DFT results

Task: estimate the r2SCAN+D4 result for copper iodide-V.
Answer: energy relative to competing phases 32 meV atom⁻¹